Simulation summary

| Compound | Symmetry | System | Functional | Remark | Result |
|---|---|---|---|---|---|
| trigonal AgCoSn2 | P-3m1 | - | HSE03+SOC | - | calculated band gap 0.0 eV |
| tetragonal CuNa2O2Rb | I4/mmm | - | DFT-PBEsol | - | static dielectric constant 14 |
| rhombohedral S2Sb2Te | R-3m | ε_biax = +1.5% in the (0001) plane, all other strains zero | r2SCAN+D4 | - | energy relative to the unstrained cell 4.196 meV/atom; mean in-plane stress, positive in tension 1.637 GPa |
| cubic AlH6NaSr | F-43m | - | OFR2 | - | volume 11 Å³/atom |
| orthorhombic HfSc9Zr2 | Immm | - | vdW-DF-C09 | doubtful: it includes the strain energy of another functional's geometry | formation energy 0.1 eV/atom |
| tetragonal Ag3Rh4Ti | P4/mmm | - | BEEF-vdW | - | density of states within about 0.2 eV of the Fermi level 1.357 states/eV per atom |
| Sc2MgO4 | R3m | - | MACE-MPA-0 (machine-learned potential) | - | shear modulus (Hill average) 53.21 GPa; Young's modulus (Hill average) 140.8 GPa; elastic constant C11 222.3 GPa; elastic constant C12 137.9 GPa; elastic constant C13 76.36 GPa; elastic constant C33 188.2 GPa |
| rhombohedral As2SSe2 | R-3m | -1.5% isotropic strain within the (0001) plane | vdW-DF-cx | - | lowest optical phonon at the zone centre (negative if imaginary) 68.66 cm⁻¹ |
| trigonal S2Si | P3221 | under an applied pressure of 1.5 GPa | DFT-PBEsol | - | lowest optical phonon at the zone centre (negative if imaginary) 64.85 cm⁻¹; mean electronic relative permittivity 6.542; long-wavelength refractive index (mean over directions) 2.558; birefringence (extraordinary less ordinary index) 0.175 |
| monoclinic Ag2Cl4Pb | C2/m | cell parameters taken from Ag2PbBr4 | DFT (r2SCAN) | - | lowest optical phonon at the zone centre (negative if imaginary) 20.75 cm⁻¹; mean electronic relative permittivity 3.517; long-wavelength refractive index (mean over directions) 1.875 |
| W3V2C5 | P-6m2 | - | SevenNet-0 (machine-learned potential) | without LO-TO splitting | highest zone-center phonon 708 cm-1 |
| Sn2SiGe2 | R3m | - | hybrid DFT (HSE06) | doubtful | calculated smallest direct gap 0.210 eV |
| BaNiGa2 | R-3m | - | DFT-PBEsol | - | resistivity from phonons at 300 K (in the basal plane) 26.98 μΩ cm; resistivity from phonons at 300 K (along c) 92.16 μΩ cm; electron-phonon coupling constant λ 0.738; electrons' mean free path at 300 K 3.979 nm |
| geikielite (MgO3Ti) | - | +3% isotropic strain within the (11-20) plane | rigid-ion Morse (force field) | - | energy relative to the unstrained cell 16.75 meV/atom; mean in-plane stress, positive in tension 7.988 GPa |
| Ta2GaB | R3m | on the lattice of Ta2GaC | DFT (r2SCAN) | without LO-TO splitting | highest zone-center phonon 738 cm-1 |
| orthorhombic O3Sr2Zn | Immm | - | SevenNet-l3i5 (machine-learned potential) | - | bulk modulus 87 GPa |
| monoclinic CdMg3Ti8 | C2/m | - | DFT (r2SCAN) | - | shear modulus (Hill average) 45.46 GPa; Young's modulus (Hill average) 115.1 GPa; highest zone-centre vibration of the computed cell 337.5 cm⁻¹; energy of mixing from Ti2Mg and Ti2Cd in the I4/mmm structure -10.31 meV/atom; Poisson's ratio (Hill average) 0.266; longitudinal speed of sound in a polycrystal 5.805 km/s |
| tetragonal NiRhRu | I4mm | - | DFT (r2SCAN) | - | calculated band gap 0.0 eV |
| orthorhombic Cd2S3Zn | Cmc21 | - | r2SCAN+D3(BJ) | - | lowest optical phonon at the zone centre (negative if imaginary) 46.83 cm⁻¹; mean electronic relative permittivity 5.418; long-wavelength refractive index (mean over directions) 2.328 |
| orthorhombic Al2In2P3Sb | Pmm2 | - | PET-OMat-S+D3(BJ) (machine-learned potential) | - | shear modulus (Hill average) 29.69 GPa; Young's modulus (Hill average) 77.47 GPa; Poisson's ratio (Hill average) 0.305; Vickers hardness (empirical estimate) 4.483 GPa; longitudinal speed of sound in a polycrystal 5.032 km/s; transverse speed of sound in a polycrystal 2.666 km/s |
| orthorhombic AlCuGaHf | Pmmm | - | MS1 | doubtful: it includes the strain energy of another functional's geometry | formation energy -0.4 eV/atom |
| tetragonal Hf2N3V2 | I4/mmm | - | optB86b-vdW | doubtful: it includes the strain energy of another functional's geometry | formation energy -1.4 eV/atom |
| Ca2Ge4As3P | Pm | - | rVV10 | - | volume 23 Å³/atom |
| Hg3Zn3SeS3Te2 | Cm | - | r2SCAN+D3(BJ) | - | hole mass (harmonic mean over directions) 0.157 m_e; energy of mixing from Hg3Zn3Se4Te2 and Hg3Zn3S4Te2 in the Cm structure -0.238 meV/atom |
| orthorhombic GaLaTe2 | Pmc21 | - | DFT-PBEsol | doubtful | mean electronic relative permittivity 17.07; long-wavelength refractive index (mean over directions) 4.131 |
| tetragonal Cd2HgSe4Zn | P-4m2 | - | DFT-PBEsol | - | bulk modulus 55 GPa |
| Pt | R-3m | - | DFT (r2SCAN) | - | density of states within about 0.2 eV of the Fermi level 1.712 states/eV per atom; mean Fermi velocity 3.779 10⁵ m/s |
| rhombohedral LiNbO6Te | R3 | - | DFT-PBEsol | - | hole mass (harmonic mean over directions) 2.812 m_e; shear modulus (Hill average) 95.33 GPa; Young's modulus (Hill average) 222.5 GPa; elastic constant C11 216.2 GPa; elastic constant C12 12.44 GPa |
| trigonal Ga2Ir2MgY | P-3m1 | +2% isotropic strain within the (0001) plane | MACE-MPA-0 (machine-learned potential) | without LO-TO splitting | highest zone-center phonon 270 cm-1 |
| Mg2ZnAs2 | P3m1 | -0.75% biaxial strain in the (0001) plane | DFT (r2SCAN) | - | mean lattice thermal conductivity at 300 K 1.968 W/(m K); lattice thermal conductivity across the c axis at 300 K 2.315 W/(m K); lattice thermal conductivity along the c axis at 300 K 1.273 W/(m K); mean lattice thermal conductivity at 300 K with a single isotope of each element 1.988 W/(m K) |
| hexagonal AlNiZnZr | P-6m2 | - | DFT-PBEsol | - | formation energy -0.5 eV/atom |
| rhombohedral BiCsTe2 | R-3m | - | TASK | - | calculated band gap 1.8 eV |